Task: estimate the TASK result for Ge on Ga's site near the interface of amorphous Al2O3 on amorphous InGaZnO4 (2.2 Å into the amorphous InGaZnO4 from interface 1) (remark: one site in one model; shallow levels aren't counted).
Answer: charge state stable throughout the band gap of amorphous InGaZnO4 1 e

Task: estimate the HISS result for an O vacancy decorated with 2 F near the interface of amorphous SiO2 on amorphous InGaZnO4 (model no. 2) (distance from interface 2 into the amorphous SiO2: 0.5 Å) (remark: one site in one model; shallow levels aren't counted).
Answer: charge state stable throughout the band gap of amorphous InGaZnO4 0.00 e

Q: What does r2SCAN meta-GGA give for O-deficient site (V_O) with 2 H added, close to the a-HfO2/a-InGaZnO4 interface (distance from interface 1 into the amorphous InGaZnO4: 2.4 Å) (remark: one site in one model; shallow levels aren't counted; the passivant doesn't stay bonded at the defect; includes a wider rearrangement of the stack)?
A: The charge state stable throughout the band gap of amorphous InGaZnO4 is 4 e.